Computed values

With DFT (r2SCAN), we obtain for the (10-10) surface of Hf2Mn3Ge (P63/mmc) (4.3 Å film) (remark: doubtful: the cell isn't fully relaxed) an E$_{vac}$ − E$_{F}$ of 3.92 eV.
Calculations on the V$_{4}$CrIr$_{5}$(110) surface (P4/mmm, no. 123) (slab thickness = 7.6 Å) with r2SCAN+rVV10 yield an E$_{vac}$ − E$_{F}$ of 5.02 eV.
Calculations on a (001)-cut slab of TaMo (approximately 11 Å thick, {110} in cubic notation, with niobium replacing the outermost tantalum) with DFT-PBEsol yield an E$_{vac}$ − E$_{F}$ of 4.68 eV.
With DFT (r2SCAN), we obtain for the HfNbTi$_{2}$C$_{4}$(010) surface (Cm, no. 8) (slab thickness = 7.8 Å) an E$_{vac}$ − E$_{F}$ of 3.79 eV.